When the (110) surface of Li2CaSi in P4/mmm (5.0 Å film) is calculated with DFT (PBEsol) (remark: doubtful: it includes the strain energy of another functional's geometry), the surface energy is 0.5 J/m². When PdP2 in C2/c is calculated with r2SCAN meta-GGA, the calculated smallest direct gap is 1.005 eV. We ran DFT (PBE) on orthorhombic PdCo₅NiAgIn₄ in No. 25 and found that its net moment is 0.5 μB per atom. When the (100) surface of Ga2AlP2As in I-4m2 (7.8 Å film) is calculated with r2SCAN meta-GGA, the ionization potential is 5.6 eV.